First-principles data

Sn2BNSe2 (space group P21); r2SCAN+rVV10; average volume per atom: 23.1 Å³ per atom
YAlN2 (space group I-42d); r2SCAN meta-GGA; average volume per atom: 12.8 Å³ per atom